Task: estimate the r²SCAN+U result for CrRhSbO6 [P4_2nm, No. 102].
Answer: net magnetization 0.22 μB/atom

Q: What does r²SCAN give for CoGaCr4S8 [F-43m, No. 216]?
A: The net magnetization is 0.00 μB/atom.

Q: What does r²SCAN+U+rVV10 give for Ba2CoCl6 [P2_1/c, No. 14]?
A: The net magnetization is 0.00 μB/atom.

Q: What does r²SCAN+U+rVV10 give for O1-CoO2 [P-3m1, No. 164]?
A: The net magnetization is 0.00 μB/atom.

Task: estimate the r²SCAN+U result for Ba2PaPuO6 [P2_1/c, No. 14].
Answer: net magnetization 0.00 μB/atom

Q: What does r²SCAN+U give for Sr3Co2IrO9 [C2, No. 5]?
A: The net magnetization is 0.00 μB/atom.

Q: What does r²SCAN give for Ni5CoSe8 [F-43m, No. 216]?
A: The net magnetization is 0.02 μB/atom.

Task: estimate the r²SCAN result for Fe3Ga2Si3 [P-1, No. 2].
Answer: net magnetization 0.00 μB/atom

Q: What does r²SCAN+U give for V9O17 [P-1, No. 2]?
A: The net magnetization is 0.42 μB/atom.

Task: estimate the r²SCAN result for EuBi2O4At [P4/mmm].
Answer: net magnetization 0.00 μB/atom

Q: What does r²SCAN give for LaCeTh2N4 [P2/m]?
A: The net magnetization is 0.00 μB/atom.

Q: What does r²SCAN+rVV10 give for Sr4BiTe3 [Pm-3m, No. 221]?
A: The net magnetization is 0.02 μB/atom.